First-principles data

Within HSE, the (10-11) facet of NiPt2Si4 (R-3m) (9.7 Å film) is found to have a density of states within about 0.2 eV of the Fermi energy of 0.307 states/eV per atom. The (100) surface of Ti2Co (I4/mmm) (11.8 Å film) was studied in PBEsol+SOC, where its density of states within about 0.2 eV of the Fermi energy equals 1.169 states/eV per atom, its maximum site-projected spin moment equals 0.543 Bohr magnetons and its largest single-atom μ_orb (magnitude) equals 0.041 Bohr magnetons. The (10-11) facet of Zn2LaAs2 (P-3m1) (9.7 Å film) was studied in vdW-DF2, where its density of states within about 0.2 eV of the Fermi energy equals 0.463 states/eV per atom. The (10-11) surface of V4C3 (R-3m) (12.5 Å film) was studied in r²SCAN+D3(BJ)-ATM, where its density of states within about 0.2 eV of the Fermi energy equals 0.519 states/eV per atom. The (110) facet of NiIr4W5 (P4/mmm) (7.7 Å film) was studied in r²SCAN, where its density of states within about 0.2 eV of the Fermi energy equals 0.790 states/eV per atom. Pt4CuSn (C2/m) was studied in r²SCAN+SOC, where its density of states within about 0.2 eV of the Fermi energy equals 0.491 states/eV per atom. Within HSE, the (010) facet of Al4Ni2Ru3Nb (Amm2) (8.4 Å film) is found to have a density of states within about 0.2 eV of the Fermi energy of 0.359 states/eV per atom. The (100) surface of SrCuMnGe2 (I-4m2) (6.3 Å film) was studied in GGA-PBEsol, where its density of states within about 0.2 eV of the Fermi energy equals 0.606 states/eV per atom and its maximum site-projected spin moment equals 3.317 Bohr magnetons.